DFT results

rev-vdW-DF2 gives Mg2CdGeO4 (P4mm) a theoretical density of 4.779 g/cm3, an average nearest-neighbour interatomic distance of 2.065 Å, a unit cell dimension a of 3.887 Å, a lattice parameter c of 6.845 Å and an average Ge-site bond length (4 nearest neighbors) of 2.114 Å.
PBE gives Cu3GeTe (Pmmm) a theoretical density of 6.604 g/cm3, an average nearest-neighbour interatomic distance of 2.465 Å, a unit cell dimension a of 4.196 Å, a unit cell dimension b of 4.775 Å, a lattice parameter c of 4.905 Å and an average Ge-site bond length (6 nearest neighbors) of 2.418 Å.
PBEsol predicts that CaMgTi2O6 (Imm2) has a theoretical density of 4.015 g/cm3, an average nearest-neighbour interatomic distance of 1.969 Å, a unit cell dimension a of 5.411 Å, a unit cell dimension b of 7.449 Å, a lattice parameter c of 5.256 Å and an average Mg-site bond length (12 nearest neighbors) of 2.661 Å.
LDA predicts that ZrNbO4 (P-4m2) has a theoretical density of 6.606 g/cm3, an average nearest-neighbour interatomic distance of 2.055 Å, a unit cell dimension a of 3.533 Å, a lattice parameter c of 4.996 Å and an average Nb-site bond length (8 nearest neighbors) of 2.152 Å.